Calculated properties

We ran r²SCAN on a neutral Sc interstitial in ScVF6 (Fm-3m) (32-atom cell) (remark: doubtful: the run may have ended in a false, metastable or unconverged electronic or spin state) and found that its N(E) within ~0.4 eV of E_F is 0.478 states/eV per atom and its spin polarization ratio near the Fermi energy is 99.85 %.